Simulation summary

Within DFT-PBE, In4AlP5 (R3m) is found to have a formation energy of -0.29 eV per atom.
Si2GeSn (R3m) was studied in DFT (LDA) (remark: doubtful: it includes the strain energy of another functional's geometry), where its formation energy equals 0.10 eV per atom.
Ga3AsP2 (P4mm, no. 99) was studied in PBE+D4 (remark: doubtful: it includes the strain energy of another functional's geometry), where its formation energy equals -0.09 eV per atom.
Nb2TaCN2 (Imm2, no. 44) was studied in DFT (LDA) (remark: doubtful: it includes the strain energy of another functional's geometry), where its formation energy equals -1.17 eV per atom.
Within PBE+D3(BJ), a sheet of TaVO5 (P21/m) (1 layer) is found to have a formation energy of -2.46 eV per atom.
Within DFT-PBEsol, Si4GeC3 (P-43m, no. 215) is found to have a formation energy of 0.19 eV per atom.
Within DFT-PBE, Pb12S10TeSe (C2/m, no. 12) is found to have a formation energy of -0.52 eV per atom.
A sheet of HfSeTe (P3m1, no. 156) (1L nanosheet) was studied in DFT (LDA) (remark: doubtful: it includes the strain energy of another functional's geometry), where its formation energy equals -1.00 eV per atom.
A sheet of ordered Cd0.5Zn0.5Cl2 (C2/m, no. 12) (1L nanosheet) was studied in PBE+D3(BJ), where its formation energy equals -1.12 eV per atom.
Within LAK, HgP4 (P2_1/c, no. 14) (remark: doubtful: it includes the strain energy of another functional's geometry) is found to have a formation energy of 0.10 eV per atom.
Within revPBE, BiZnMgSbN4 (I-4m2, no. 119) is found to have a formation energy of 0.35 eV per atom.
Within optB88-vdW, 4H-silicon carbide (P6_3mc, no. 186) (remark: doubtful: it includes the strain energy of another functional's geometry) is found to have a formation energy of -0.29 eV per atom. In experiments on it, the formation enthalpy is -66.6 kJ/mol (4H).